{"formula": "ZnEt2 adsorbed on bare Ge(111), with adatoms and rest atoms (2×2)", "case": "coverage 0.60 per nm², intact", "xc": "r2SCAN+rVV10", "remark": "at best metastable, as a reacted form is lower in r2SCAN+rVV10", "shortest bond from adsorbate Zn to surface Ge [Å]": 2.87, "largest change in Zn-C bond length on adsorption [Å]": 0.024}